At the DFT-r2SCAN level, Co2 In5 Zn1 in P42/m, No. 84 shows a plasma frequency of 1.88 eV, a rms Fermi velocity of 5.54 ×10⁵ m/s, a resistivity times mean free path of 81.6 ×10⁻¹⁶ Ω m², a lowest plasma frequency of 1.85 eV, a highest plasma frequency of 1.90 eV and a resistivity times mean free path along best axis of 78.8 ×10⁻¹⁶ Ω m². At the DFT-r2SCAN level, Ti5RhIr4 in P4/mmm shows a plasma frequency of 5.37 eV, a rms Fermi velocity of 4.20 ×10⁵ m/s, a resistivity times mean free path of 7.93 ×10⁻¹⁶ Ω m², a lowest plasma frequency of 4.83 eV, a highest plasma frequency of 6.30 eV and a resistivity times mean free path along best axis of 6.51 ×10⁻¹⁶ Ω m². At the DFT-r2SCAN level, Ag2 Au4 Ca1 Ga1 in R-3m, No. 166 shows a plasma frequency of 5.77 eV, a rms Fermi velocity of 9.63 ×10⁵ m/s, a resistivity times mean free path of 14.8 ×10⁻¹⁶ Ω m², a lowest plasma frequency of 4.63 eV, a highest plasma frequency of 6.26 eV and a resistivity times mean free path along best axis of 13.0 ×10⁻¹⁶ Ω m². According to DFT-r2SCAN, Ni3Pt in I4/mmm has a plasma frequency of 6.18 eV, a rms Fermi velocity of 3.85 ×10⁵ m/s, a resistivity times mean free path of 6.47 ×10⁻¹⁶ Ω m², a lowest plasma frequency of 6.04 eV, a highest plasma frequency of 6.24 eV and a resistivity times mean free path along best axis of 6.25 ×10⁻¹⁶ Ω m². According to DFT-r2SCAN, Mg1 Pd5 Y2 Zn2 in P4/mbm, No. 127 has a plasma frequency of 4.11 eV, a rms Fermi velocity of 5.12 ×10⁵ m/s, a resistivity times mean free path of 15.8 ×10⁻¹⁶ Ω m², a lowest plasma frequency of 3.29 eV, a highest plasma frequency of 5.39 eV and a resistivity times mean free path along best axis of 9.53 ×10⁻¹⁶ Ω m². According to DFT-r2SCAN, Ti2MnIr2AgGa2 in P-4m2 has a plasma frequency of 2.25 eV, a rms Fermi velocity of 2.42 ×10⁵ m/s, a resistivity times mean free path of 25.4 ×10⁻¹⁶ Ω m², a lowest plasma frequency of 1.65 eV, a highest plasma frequency of 2.50 eV and a resistivity times mean free path along best axis of 21.0 ×10⁻¹⁶ Ω m². According to DFT-r2SCAN, VCrC in P3m1 has a plasma frequency of 3.77 eV, a rms Fermi velocity of 3.19 ×10⁵ m/s, a resistivity times mean free path of 11.6 ×10⁻¹⁶ Ω m², a lowest plasma frequency of 3.48 eV, a highest plasma frequency of 4.30 eV and a resistivity times mean free path along best axis of 9.32 ×10⁻¹⁶ Ω m². According to r²SCAN+rVV10, La3 S2 Se1 in Immm, No. 71 has a plasma frequency of 5.29 eV, a rms Fermi velocity of 6.79 ×10⁵ m/s, a resistivity times mean free path of 12.7 ×10⁻¹⁶ Ω m², a lowest plasma frequency of 4.93 eV, a highest plasma frequency of 5.62 eV and a resistivity times mean free path along best axis of 11.6 ×10⁻¹⁶ Ω m².